Computed values

crystal & space group & system & theory & surface energy [J/m²] \\
\hline
ZnCl₂ & Ibam, orthorhombic & (100) surface & r2SCAN+rVV10 & 0.12 \\